{"compound": "polar orthorhombic (Pca21) HfO2 with Sc on 12.5% of the cation sites and W on 6.25% of the cation sites", "system": "cell and ions relaxed to zero stress, single Hf26Sc4W2O64 SQS cell", "method": "HSE06 hybrid DFT", "remark": "not checked against measurements", "tr(ε∞)/3": 4.50}
{"compound": "wurtzite gallium nitride", "space_group": "P63mc", "system": "Hg_{Ga} center, in the q = -1 charge state", "method": "r2SCAN meta-GGA", "remark": "such values missed their lab check", "nitrogen 1s initial-state chemical shift in binding energy, referenced to the perfect lattice and averaged over the 3 atoms in the lower-valued of 2 distinct sets lying 2.2 Å from the centre of the defect [eV]": -0.86, "initial-state N 1s core-level binding energy shift relative to the pristine crystal for an atom 2.2 Å from the defect center (higher value of 2 inequivalent site types at that distance) [eV]": -0.76}
{"compound": "zinc blende GaN with Li on 4.17% of the cation sites and Nb on 4.17% of the cation sites", "system": "stress-free, one quasi-random Ga44Li2Nb2N48 cell", "method": "DFT (PBEsol)", "remark": "not checked against measurements", "energy difference from the wurtzite phase, E − E_wurtzite [meV per formula unit]": 41.6}
{"compound": "gaseous ZnMe(iBu)", "system": "name: isobutyl(methyl)zinc", "method": "binary-encounter-Bethe (BEB) theory on G0W0 levels//ωB97X-D3(BJ)", "remark": "not checked against measurements", "rate coefficient for ionization by electron impact (Maxwell–Boltzmann distribution, k_BT_e = 2 eV) [m³/s]": 4.3e-16, "rate coefficient for ionization by electron impact (Maxwell–Boltzmann distribution, k_BT_e = 3 eV) [m³/s]": 3.6e-15, "rate coefficient for ionization by electron impact (Maxwell–Boltzmann distribution, k_BT_e = 5 eV) [m³/s]": 2.4e-14, "rate coefficient for ionization by electron impact (Maxwell–Boltzmann distribution, k_BT_e = 10 eV) [m³/s]": 1.2e-13}
{"compound": "first intermediate in the aqueous cleavage of the Sn-O bond of SnF3-OSi(OH)3 (a cluster model of a silicate of Sn) by H3PO4", "system": "3 further explicit waters, etchant at 1 mol/L, a path on which the metal first binds the new group; at this point: with the bond whole and a new group other than water on the metal", "method": "ωB97M-V/SMD//B3LYP-D4", "Sn–O(leaving group) Wiberg bond index": 0.54, "q_IAO(central Sn) [e]": 2.10, "IAO atomic charge on the departing O atom [e]": -1.04}
{"compound": "bare Si(001)-2×1", "system": "band of the symmetric Si-Cl stretch of Cl bonded to Si (mixed with the Si-Si stretch of Si bonded to three Cl and Si; the higher in wavenumber of 2 such; one mode per cell) at the reacting site after the step SiHCl3(g) → SiCl3* + H* (at the two atoms of one dimer (bare Si and bare Si)), cell area 2.4 nm²", "method": "r²SCAN+rVV10", "remark": "the product may have lower forms", "harmonic vibrational wavenumber ν̃ [cm-1]": 543, "harmonic frequency with H replaced by D [cm-1]": 546}
{"compound": "gaseous Rh(thd)(CO)2", "system": "name: dicarbonyl(2,2,6,6-tetramethyl-3,5-heptanedionato)rhodium", "method": "G0W0@ωB97X-D3(BJ)//ωB97X-D3(BJ)", "remark": "not checked against measurements", "binding energy of occupied level 37 counted down from the HOMO, degenerate levels counted once [eV]": 31.4, "binding energy of occupied level 38 counted down from the HOMO, degenerate levels counted once [eV]": 34.9}
{"compound": "atomic S on the Ni-terminated δ-Ni2Si(100) surface", "system": "cell convention b < a < c, S, 1.9 nm⁻², minimum-energy site", "method": "rev-vdW-DF2", "max. host atom displacement [Å]": 0.25, "lattice distortion energy of the host [eV]": 0.21}